DFT results

| crystal | symmetry | system | theory | result |
|---|---|---|---|---|
| GeSe | P21/m | carriers: electrons | HSE06 with spin-orbit coupling where it matters, over all directions | effective mass of electrons 0.15 m₀ |
| monoclinic Na₂MgZrS₄ | P2/m | gap: G0W0 | the Bethe-Salpeter equation (on r2SCAN's bands) | S_1 exciton binding energy (BSE) 0.321 eV; splitting between the lowest singlet exciton and the first bright exciton 0.000 meV; energy difference ΔE between the first non-dark singlet state and the lowest singlet state 0.000 meV; total oscillator strength density of the lowest-lying bright exciton 0.31 per nm³; first bright exciton's oscillator strength in its most strongly absorbed polarisation 0.9 per nm³ |
| Bi3S4Cl | P21/m | - | r2SCAN meta-GGA | static ε_r 34 |
| monoclinic ZnAlF₅ | C2/c | - | r2SCAN meta-GGA | E_form -3.3 eV per atom |
| rhombohedral CaMg₃Cu₂₀CdZn₁₅ | R3m | - | r2SCAN meta-GGA | E_form 0.0 eV per atom |
| tetragonal ordered BeSe₀.₂S₀.₈ | I4̄m2 | - | a fit to the RPA's screening (on r2SCAN's bands) | range-separation parameter of the model dielectric function 1.31 Å⁻¹ |
| monoclinic Al₄As₂S₃ | Cc | - | an optimally tuned hybrid (PBE-based, with a spin-orbit correction) | theoretical lowest direct band gap minus fundamental band gap from the optimally tuned hybrid 0.00 eV |
| tetragonal LiFe₂AlRh₂O₈ | P4₃2₁2 | - | r2SCAN+U | theoretical density 5.56 g/cc; energy above the lowest-energy combination of other phases 12 meV per atom |
| rhombohedral BiNiO₃ | R3 | - | r2SCAN+U | shear modulus G 60 GPa; modulus of elasticity in tension 158 GPa |
| monoclinic Mg₆SeS₅ | C2/m | - | Boltzmann equation in the hybrid HSE06 | max/min LTC anisotropy at 300 K (DFT-HSE06 + BTE) 1.16; lowest directional lattice thermal conductivity at 300 K from the Boltzmann transport equation with HSE06 5.46 W m⁻¹ K⁻¹; average phonon linewidth-to-frequency ratio at 300 K from the Boltzmann transport equation with HSE06 1.97 %; HSE06 lattice thermal conductivity κ_lat at 300 K, averaged over x, y and z 5.8 W m⁻¹ K⁻¹ |
| monoclinic In₃Ir₅S₁₂ | C2/c | - | HSE06 hybrid DFT | theoretical minimum direct band gap 1.54 eV |
| orthorhombic AcMgSb₂ | Pbcm | - | r2SCAN meta-GGA | net transport spin polarization along the majority-spin direction 0.00 %; lowest plasma frequency ω_p along any direction 0.80 eV; ħω_p,max (r2SCAN) 4.92 eV; ρλ 53.3 10⁻¹⁶ Ω m²; ρλ along the best axis 21.5 10⁻¹⁶ Ω m²; resistivity–mean free path product along the least favorable axis 304.1 10⁻¹⁶ Ω m² |
| SrTiN2 | P4/nmm | - | Meep, on r2SCAN with the gap of HSE06 | flat-lens zone efficiency at λ = 532 nm 24 % |
| AgInSiSe4 | I-4 | - | r2SCAN+rVV10 | volume per atom 25 Å3/atom |
| orthorhombic Y₂HfN₃ | Immm | - | r2SCAN meta-GGA | theoretical band gap 0.0 eV |
| MoZn2 | P63/mmc | - | linear response in r2SCAN | λ 0.54 |